Simulation summary

NaZr₂AsTe₂ (R3̄m), point defect Ta_Zr, site fraction 1/8 by r2SCAN meta-GGA => near-Fermi-level density of states (DOS, window half-width ≈ 0.4 eV) 0.276 states/eV per atom
C40 TiSi2 (P6222), Cd substituting for Si, 16.7% Cd by r2SCAN meta-GGA => near-Fermi-level density of states (DOS, window half-width ≈ 0.4 eV) 0.607 states/eV per atom
Ti₄CP₂N (P3̄m1), point defect S_P, site fraction 1/8 by HSE12s => near-Fermi-level density of states (DOS, window half-width ≈ 0.4 eV) 0.289 states/eV per atom
TaMoRuCoRh4 (Amm2) by GGA-PBEsol => near-Fermi-level density of states (DOS, window half-width ≈ 0.4 eV) 0.741 states/eV per atom, ΔH_mix relative to TaMoRuCo₅ (Amm2) and TaMoRuRh₅ (Amm2) 17.79 meV/atom
Mg₃Pd₂Au₄Zn₃ (Imm2) by OFR2 => near-Fermi-level density of states (DOS, window half-width ≈ 0.4 eV) 0.291 states/eV per atom
EuPtGe (P2₁3) by HSE06 hybrid DFT => near-Fermi-level density of states (DOS, window half-width ≈ 0.4 eV) 0.233 states/eV per atom, spin polarisation in the vicinity of the Fermi level 13.39 %, max. atomic spin moment m_s 6.946 μ_B
ScTaCr₄ (F4̄3m) by optB86b-vdW => near-Fermi-level density of states (DOS, window half-width ≈ 0.4 eV) 0.698 states/eV per atom
Zr₂Ta₂MoC₅ (Imm2), point defect Ge_C (site 2 of 5), site fraction 1/15 by HSE12 => near-Fermi-level density of states (DOS, window half-width ≈ 0.4 eV) 0.186 states/eV per atom
BaCoSi2 (Pmmn), Y substituting for Ba, 1 in 8 by GGA-PBEsol => near-Fermi-level density of states (DOS, window half-width ≈ 0.4 eV) 0.533 states/eV per atom
CrNi₇ (P4/mmm), point defect Mo_Cr, site fraction 1/4 by r2SCAN meta-GGA => near-Fermi-level density of states (DOS, window half-width ≈ 0.4 eV) 1.260 states/eV per atom, spin polarisation in the vicinity of the Fermi level -25.33 %, net magnetic moment of the simulation cell (spin only) 18.94 μ_B, max. atomic spin moment m_s 2.456 μ_B
CrMnAl (I4mm), point defect Nb_Cr, site fraction 1/9 by GGA-PBEsol => near-Fermi-level density of states (DOS, window half-width ≈ 0.4 eV) 0.641 states/eV per atom
Sr₂PdCu₄Sb₃ (P4̄m2), neutral point defect Srᵢ, supercell of 30 atoms by HSE06 hybrid DFT => near-Fermi-level density of states (DOS, window half-width ≈ 0.4 eV) 0.206 states/eV per atom
InGaP2 (P4/mmm) by TPSS => near-Fermi-level density of states (DOS, window half-width ≈ 0.4 eV) 0.460 states/eV per atom
Zn₅IrPd₁₀ (Immm) by BEEF-vdW => near-Fermi-level density of states (DOS, window half-width ≈ 0.4 eV) 0.770 states/eV per atom
Mg₇AgSi₄ (Cm), two widely spaced dopants by DFT-LDA => near-Fermi-level density of states (DOS, window half-width ≈ 0.4 eV) 0.266 states/eV per atom
BaMnFeAs₂ (I4̄m2) by r²SCAN+rVV10 (remark: doubtful: the run may have ended in a false, metastable or unconverged electronic or spin state) => near-Fermi-level density of states (DOS, window half-width ≈ 0.4 eV) 0.656 states/eV per atom, spin polarisation in the vicinity of the Fermi level -27.15 %